First-principles data

DFT-r2SCAN run on BaGa4O7 (space group P6_3/m, #176) finished: bulk modulus = 150 GPa
DFT-r2SCAN run on ZrCu4In (space group F-43m, #216) finished: bulk modulus = 140 GPa
DFT-r2SCAN run on Ni21Si2B6 (space group Fm-3m, #225) finished: bulk modulus = 250 GPa
DFT-r2SCAN run on Sc3Mg3CuGe2 (space group P-62m) finished: bulk modulus = 79 GPa